Within SevenNet-l3i5 (machine-learned potential), monoclinic VFe2Pt2 (space group C2/m, monoclinic) (remark: doubtful: it relaxed to a cell whose proportions differ from the given one's by over 8%; without LO-TO splitting) is found to have a highest optical phonon frequency at Γ of 272 1/cm.
tetragonal BaAu2GaAl (space group I-4m2, tetragonal) was studied in PBEsol (remark: without LO-TO splitting), where its highest optical phonon frequency at Γ equals 234 1/cm.
Within SevenNet-l3i5 (machine-learned potential), orthorhombic Ti2Co7 (space group Fmmm, orthorhombic) (remark: without LO-TO splitting) is found to have a highest optical phonon frequency at Γ of 376 1/cm.
Within PBEsol, tetragonal Ti5RuFe4 (space group P4/mmm, tetragonal) (remark: without LO-TO splitting) is found to have a highest optical phonon frequency at Γ of 383 1/cm.